DFT results

DSH gives a Ge-on-P substitution in hexagonal Sr3Ca3As4P2 [P-62m] (on 1 of 6 sublattice sites) (remark: doubtful) a calculated widest gap near the Fermi level of 0.298 eV, a calculated gap between filled and empty levels of 0.298 eV and a net spin moment of the cell of 1 μB.
DFT-PBEsol gives monoclinic LaCoC [P21/c] a volume of 15 Å³/atom.
DFT-PBEsol predicts that monoclinic La2Ru2Al [C2/c] has a bulk modulus of 93 GPa.
DFT-PBEsol predicts that the (100) surface of orthorhombic AlAsO4 [Cmmm] (12.0-Å-thick slab) has a work function of 7.8 eV.
hybrid DFT (HSE06) gives the (101) surface of tetragonal HfV2Ga4 [I4/mmm] (16.0-Å-thick slab) (remark: doubtful: it includes the strain energy of another functional's geometry) a surface energy of 1.6 J/m2.
r2SCANh gives orthorhombic BaMg2Ti2O7 [Cmm2] a calculated band gap of 2.2 eV.
DFT (r2SCAN) predicts that a neutral Cu vacancy (next to 4 Ag and 8 Cu) in Ag6Cu5Al [Amm2] (36-atom cell, from the pure elements) has a defect formation energy of 0.6 eV.
DFT (r2SCAN) gives a neutral O monovacancy (site 3 of 3) in orthorhombic NaSrTa2O6 [Cmmm] (simulation box of 30 atoms) (remark: doubtful: a label or description may not fit the structure that was computed) a density of states within about 0.4 eV of the Fermi level of 0.213 states/eV per atom.